PBEsol+D3(BJ) run on KH₂N(100) slab [#18], 9.2 Å slab finished: calculated minimum direct band gap = 2.043 eV
DFT-HSE06 run on C₁₆N₈H₄₈Br₃Cl [#1] (remark: doubtful: it includes the strain energy of another functional's geometry) finished: energy of mixing ΔE_mix (reference states: C₄N₂H₁₂Br and C₄N₂H₁₂Cl, both in space group P21/c) = 0.176 meV per atom